formula & symmetry & system & theory & metastable double acceptor level (2−/1−) above E$_v$ [eV] \\
\hline
monoclinic HfO$_2$ & P2$_1$/c & Al–La defect pair (Al$_{\mathrm{Hf}}$–La$_{\mathrm{Hf}}$) & DFT-r2SCAN & 0.93 \\